1. SiMe2(NMe2)2 adsorbed on α-cristobalite SiO2(101) with 4.9 Si-CH3 per nm², coverage 0.61 per nm², intact: r2SCAN+rVV10 (remark: not checked against measurements) electronic adsorption energy ΔE_ads, exothermic negative -0.49 eV
2. MoOCl4 on a Si(100)-(2×1) slab whose dimers each hold one OH and one H, with all OH on the same side of the row, coverage 0.85 per nm², intact: rev-vdW-DF2//r2SCAN+rVV10 (remark: not checked against measurements; the gap nearly closes, so it's sensitive to the cell and method; at best metastable, as a reacted form is lower in r2SCAN+rVV10) electronic adsorption energy ΔE_ads, exothermic negative -1.20 eV
3. bis(1,4-di-tert-butyl-1,4-diazabutadiene)cobalt adsorbed on hydroxylated α-Al2O3(0001), with 15.3 bridging OH per nm², coverage 0.73 per nm², intact: RPBE-D3//r2SCAN+rVV10 (remark: not checked against measurements) electronic adsorption energy ΔE_ads, exothermic negative -1.16 eV
4. H2S on the (001) face of fluorinated monoclinic HfO2 with 7.6 bridging F/nm², coverage 0.95 per nm², intact: rev-vdW-DF2//r2SCAN+rVV10 (remark: not checked against measurements; one of several forms of this termination; the surface is metastable, as it has a lower form) electronic adsorption energy ΔE_ads, exothermic negative -0.82 eV